Calculated properties

Ba4PtTi2O10 (barium platinum titanium oxide) (Cmce)
functional: DFT (r2SCAN)
single-crystal elastic constant C11: 192 GPa
single-crystal elastic constant C12: 72.2 GPa
single-crystal elastic constant C13: 60.3 GPa
single-crystal elastic constant C22: 171 GPa
single-crystal elastic constant C23: 73.6 GPa
single-crystal elastic constant C33: 149 GPa